{"formula": "Fe₃Co₁₀Pt", "sg": "P3m1", "case": "ε_biax = -1% in the (0001) plane", "xc": "PBEsol", "volume [Å^3/atom]": 11}